DFT results

Task: estimate the PBE+U result for VS2O6 [No. 14].
Answer: total magnetic moment per atom 0.11 Bohr magnetons per atom